{"formula": "a-InGaZnO4 cooled at a rate of 3 × 10¹² K/s", "case": "O atom (bonded to 1 In, 1 Ga and 1 Zn; 2.93 Å from the defect) at an O vacancy holding one H (charge +1; as H on metal; the missing O was bonded to 1 In, 1 Ga and 2 Zn; nearest metals Zn at 1.8 Å, In at 2.2 Å, Zn at 2.3 Å, Zn at 3.0 Å and Ga at 3.1 Å)", "xc": "r²SCAN", "remark": "not checked against measurements; a learned potential made the glass; without the cell's charged background, about 0.2 eV higher per unit of positive charge; with the core hole its sign may differ", "O 1s binding energy shift in the initial-state approximation, relative to the O mean in the pristine film [eV]": 0.29, "initial-state chemical shift of the O 1s XPS binding energy from the same atom's defect-free value [eV]": -0.03}